At the r2SCAN+rVV10 level, orthorhombic Ni₃CoTi₄ (Amm2, no. 38) (remark: doubtful: the cell and its end members may not have kept one structure) shows an alloy formation enthalpy from the Cmcm parent compounds TiCo and TiNi of 12.96 meV/atom.

At the r2SCAN+SOC level, a Zr dopant on a Bi site in tetragonal BiY₂O₂ (I4/mmm, no. 139) (substitution level 1/5) shows a near-Fermi-level density of states (DOS, window half-width ≈ 0.4 eV) of 0.266 states/eV per atom.

According to r2SCAN+D3(BJ), a 2D sheet of monoclinic SnVS₄ (P2/c, no. 13) (2 layers thick) has an electron affinity of 6.14 eV.

At the HSE06 hybrid DFT level, a (110)-oriented surface of cubic IrNaK₂H₆ (Fm3̄m, no. 225) (8.5 Å thick layer) shows an electron affinity of 2.05 eV.

According to rVV10, a neutral missing Te atom (next to 3 Ta) in trigonal TaZrS₂Te₂ (P3m1, no. 156) (simulation box of 24 atoms) has a near-Fermi-level density of states (DOS, window half-width ≈ 0.4 eV) of 0.449 states/eV per atom.

At the CAM-B3LYP+SOC level, wurtzite BP shows a calculated largest spacing between adjacent energy levels near the Fermi level of 4.620 eV and a calculated gap between the highest occupied and lowest unoccupied levels of 4.620 eV. Experimentally, BP (F-43m) has a band gap of 2.1 eV (indirect).

At the HSE06 hybrid DFT level, a (100)-oriented surface of orthorhombic ordered Mg₀.₂Cd₀.₄Hg₀.₄S (Imm2, no. 44) (8.2 Å thick layer) shows a calculated E_gap of 2.13 eV.

At the rev-vdW-DF2 level, monoclinic Al₇PAs₆ (Cm, no. 8) shows a calculated largest spacing between adjacent energy levels near the Fermi level of 1.534 eV and a calculated gap between the highest occupied and lowest unoccupied levels of 1.534 eV.